Formula & Symmetry & Case & Method & Result \\
\hline
MgScIrNi & F-43m & on the lattice of MgScIrRh & DFT (LDA) & net magnetization 0.0 μ_B/atom \\
Al$_{3}$P$_{2}$As & P6$_{3}$mc & at the lattice parameters of Ga$_{3}$P$_{2}$As & vdW-DF2 & computed E$_{gap}$ 1.8 eV \\